trigonal Pt5Se8Te2 [P-3m1], neutral platinum-site vacancy (site 2 of 3), cell size N_atoms = 45 / TM / N(E) within ~0.4 eV of EF: 0.277 states/eV per atom
La-Ir-Sn compound LaIrSn3, (100)-cut slab, thickness ≈ 10 Å, indices referred to the ordered cell, Al substituted for the outermost Sn / DFT (r2SCAN) / work function: 4.0 eV